{"compound": "B2 RuAl", "space_group": "Pm-3m", "method": "HSEsol", "density of states N(E) averaged over approximately E_F ± 0.2 eV [states/eV per atom]": 0.611, "average electron speed at the Fermi level [10⁵ m/s]": 6.928}
{"compound": "orthorhombic F7InLaLu", "space_group": "Amm2", "method": "PBEsol", "electron effective mass [m_0]": 1.06}
{"compound": "tetragonal HfRu3Ti2", "space_group": "P4/mmm", "method": "HSE06", "c33 [GPa]": 476.0, "c44 [GPa]": 99.46, "ν_VRH": 0.268, "longitudinal sound speed in the polycrystalline material [km/s]": 6.162, "transverse acoustic velocity v_T in polycrystalline form [km/s]": 3.472, "elastic Debye temperature θ_D [K]": 464.9}
{"compound": "tetragonal AlTi2", "space_group": "I4/mcm", "method": "rev-vdW-DF2", "calculated E_g [eV]": 0.00}
{"compound": "tetragonal AgInMg2Se4", "space_group": "I-42m", "method": "r²SCAN+D4", "average high-frequency dielectric constant": 5.593, "static refractive index n(0) averaged over directions": 2.365}
{"compound": "HfNb3Se6", "space_group": "R-3", "method": "PBEsol", "harmonic mean of the directional hole effective masses [m_0]": 1.280, "Hill-averaged shear modulus G_H [GPa]": 38.99, "modulus of elasticity (Hill average) [GPa]": 94.92, "c11 [GPa]": 93.24, "c12 [GPa]": 24.84}
{"compound": "orthorhombic AsMgSb", "space_group": "Pna21", "method": "WC", "electron effective mass [m_0]": 0.41}
{"compound": "rhombohedral Ba3La4S9", "space_group": "R3", "method": "SevenNet-l3i5 (machine-learned potential)", "formation energy [eV atom⁻¹]": -2.12}
{"compound": "half-Heusler GePtTi", "space_group": "F-43m", "method": "GLLB-SC", "calculated E_g [eV]": 1.46}
{"compound": "orthorhombic AuHgRbS2", "space_group": "Cmme", "method": "MVS", "calculated E_g [eV]": 2.25}
{"compound": "orthorhombic AlIn2N4Y", "space_group": "Cmmm", "method": "LDA", "V/N [Å3/atom]": 11.6}
{"compound": "tetragonal CuO2Sc", "space_group": "P-421m", "method": "r2SCAN", "remark": "without LO-TO splitting", "highest Γ-point phonon frequency [cm⁻¹]": 532}
{"compound": "rhombohedral Al2BInP4", "space_group": "R3m", "system": "pressurized to 4 GPa", "method": "GFN1-xTB (tight binding)", "V/N [Å3/atom]": 19.5}
{"compound": "hexagonal Si3Sn", "space_group": "P-6m2", "method": "PBEsol", "remark": "without LO-TO splitting", "highest Γ-point phonon frequency [cm⁻¹]": 461}
{"compound": "SrCuGe", "space_group": "I41md", "method": "r2SCAN", "min. optical phonon freq. at Γ (imag. as negative) [cm⁻¹]": 89.88}
{"compound": "Cs2PoI6", "space_group": "I4/m", "method": "LDA (VWN)", "calculated E_g [eV]": 1.33}
{"compound": "BiSbSe2Te", "space_group": "P21/m", "method": "vdW-DF-cx", "formation energy [eV atom⁻¹]": -0.25}
{"compound": "tetragonal AlB4N5", "space_group": "I-4m2", "system": "pressurized to 2.5 GPa", "method": "r²SCAN50", "calculated E_g^dir [eV]": 8.151}
{"compound": "triclinic Ga3In3S2SeTe3", "space_group": "P1", "method": "rVV10", "remark": "without LO-TO splitting", "highest Γ-point phonon frequency [cm⁻¹]": 272}
{"compound": "B2NP", "space_group": "Pmc21", "system": "-3.6% biaxial strain in the (100) plane, other dimensions held", "method": "r2SCAN", "mean nearest-neighbour distance [Å]": 1.662, "minimum first-shell distance around B [Å]": 1.560, "maximum first-shell bond length around boron [Å]": 1.658}
{"compound": "tetragonal Cu2KO4V", "space_group": "I-42m", "method": "r2SCAN", "V/N [Å3/atom]": 12.6}
{"compound": "CuPt-ordered AlAs2Ga", "space_group": "R3m", "system": "under biaxial strain of +1.5% in the (0001) plane, other dimensions fixed", "method": "GFN1-xTB (tight binding)", "strain energy per atom [meV per atom]": 4.441, "average in-plane stress (tensile positive) [GPa]": 1.984}
{"compound": "rhombohedral Ir4SSb4Se3", "space_group": "R3", "system": "lattice parameters set to Ir4Bi4Se3S values", "method": "HSE06", "calculated E_g [eV]": 1.83}
{"compound": "Ca2VO4", "space_group": "I4/mmm", "method": "PBEsol+DMFT", "maximum long-time d-shell magnetic moment in the paramagnetic phase [Bohr magnetons]": 0.634, "maximum instantaneous local moment of a d shell [Bohr magnetons]": 1.572, "quasiparticle mass enhancement factor m*/m_b": 2.000}